Simulation summary

Within r²SCAN, the point defect Au(Be) (site 1 of 2) in tetragonal ordered BeSn0.5Si0.5P2 (I-4) (1-in-10 replacement) is found to have a lattice constant a of 5.275 Å, a c lattice constant of 10.67 Å, a mean dopant-site bond length (CN = 4) of 2.394 Å and a per-atom volume change ΔV/V0 of 1.726 %.
Within r²SCAN, the point defect Al(Hg) in tetragonal AgHg2TlS4 (I-42m) (1-in-8 replacement) is found to have a lattice constant a of 5.905 Å, a c lattice constant of 11.76 Å, a mean dopant-site bond length (CN = 4) of 2.289 Å and a per-atom volume change ΔV/V0 of -0.961 %.
The point defect Sb(S) (site 3 of 8) in trigonal NbSn3S8 (P3m1) (1-in-24 replacement) was studied in r²SCAN+D3(BJ), where its lattice constant a equals 3.604 Å, its c lattice constant equals 24.15 Å, its mean dopant-site bond length (CN = 3) equals 2.872 Å and its per-atom volume change ΔV/V0 equals 1.853 %.
Within r²SCAN, the point defect Zr(Nb) in tetragonal NbVGe2Sb2 (P4mm) (1-in-4 replacement) is found to have a lattice constant a of 3.694 Å, a c lattice constant of 8.118 Å, a mean dopant-site bond length (CN = 9) of 2.875 Å and a per-atom volume change ΔV/V0 of 1.343 %.
The point defect I(Se) (site 3 of 5) in triclinic ordered PbSn2S0.5Se2.5 (P1) (1-in-10 replacement) was studied in PBEsol, where its lattice constant a equals 4.262 Å, its b equals 7.413 Å, its c lattice constant equals 11.21 Å, its mean dopant-site bond length (CN = 6) equals 3.226 Å and its per-atom volume change ΔV/V0 equals 2.939 %.
Within r²SCAN, Mn substituting for Cu in Cu (Fm-3m) (6.25% Mn) is found to have a lattice constant a of 3.603 Å, a mean dopant-site bond length (CN = 12) of 2.566 Å and a per-atom volume change ΔV/V0 of 2.029 %.
Within r²SCAN, Zr substituting for Nb (site 2 of 2) in Ti3Nb2Al2C3 (R3m) (16.7% Zr) is found to have a lattice constant a of 3.100 Å, a c lattice constant of 48.91 Å, a mean dopant-site bond length (CN = 3) of 2.289 Å and a per-atom volume change ΔV/V0 of 1.300 %.
tetragonal Hf2PdNi3Al2 (P-4m2) was studied in r²SCAN, where its lattice constant a equals 4.331 Å and its c lattice constant equals 6.164 Å.